Computed values

- wurtzite indium monoantimonide, +2.25% shear strain between [11-20] and [0001]: DFT-HSE06 calculated VBM–CBM gap 0.31 eV; vs experiment: unstrained InSb (sphalerite, F-43m): band gap 0.18 eV (at Γ)
- RhLiZnGa (space group Pm), +0.75% uniaxial strain along [001]: MVS calculated VBM–CBM gap 0.00 eV